First-principles data

Q: What does DFT (r2SCAN) give for orthorhombic Ti4Mo3Ir (Pmmm, No. 47)?
A: The ρλ along the worst axis is 10.1 ×10⁻¹⁶ Ω m².

Q: What does DFT (r2SCAN) give for rhombohedral Ca2Rh3As (R-3m, No. 166) (remark: metallic, and in good metals electrons carry most of the heat)?
A: The electronic contribution to the thermal conductivity at 300 K (Wiedemann–Franz law) is 23 W m⁻¹ K⁻¹, the Pugh ratio (K/G) is 2.49, the longitudinal wave velocity is 5.15 km s⁻¹, the transverse speed of sound is 2.63 km s⁻¹, the mean sound velocity v_m is 2.95 km s⁻¹, the T_D is 338 K and the amorphous limit of the lattice thermal conductivity is 0.86 W m⁻¹ K⁻¹.

Task: estimate the DFT (r2SCAN) result for cubic SrCd (Pm-3m, No. 221).
Answer: ε_2^inter(0.5 eV) 65, ε_2^inter(0.75 eV) 27, ε_2^inter(1 eV) 11, ε_2^inter(1.25 eV) 6.7, ε_2^inter(1.5 eV) 6.0 and ε_2^inter(2 eV) 11

Q: What does DFT (r2SCAN) give for Rb2U3TcO12 (R-3m)?
A: The modulus of the Tc atomic spin moment with SO coupling is 1.57 μB and the total spin moment M_spin with spin–orbit coupling (SOC) is 2.96 μB per formula unit.

Task: estimate the r²SCAN + spin-orbit coupling result for tetragonal HfNi15 (P4/mmm, No. 123).
Answer: orbital moment per Hf atom (M ∥ c) -0.002 μB and local orbital moment on Hf for spin quantisation along the a axis -0.004 μB

Task: estimate the hybrid DFT (HSE06) result for Rb3Na2OsO6 (C2/m).
Answer: calculated minimum direct band gap 1.29 eV

Task: estimate the r²SCAN+U result for trigonal potassium iron(III) sulfate (P-3, No. 147).
Answer: conduction-band effective mass 13.00 mₑ

Q: What does hybrid DFT (HSE06) give for rhombohedral LiGeCl3 (R3m, No. 160)?
A: The calculated VBM–CBM gap is 5.26 eV.